| compound | system | theory | remark | lower principal value of the electrode's lattice-mismatch strain when fitted to the film (positive if stretched) [%] | algebraically larger principal strain of the electrode made commensurate with the film (compression negative) [%] |
|---|---|---|---|---|---|
| a shorted capacitor of monoclinic (P21/c) ZrO2 (001) between Rh(110) electrodes | 8 cation planes thick, clamped to the polar phase's lattice, twofold axis a along the polar phase's long axis, fcc Rh strained to fit the film, abrupt single-domain model | r2SCAN+rVV10 | not checked against measurements | -1.8 | 0.0 |
| tetragonal P4mm PbTiO3(001) ferroelectric capacitor with Fe(001) electrodes under short-circuit boundary conditions | 17 cation planes thick, ending in PbO, bcc Fe strained to fit the film, abrupt single-domain model | r2SCAN+rVV10 | not checked against measurements | -4.0 | -4.0 |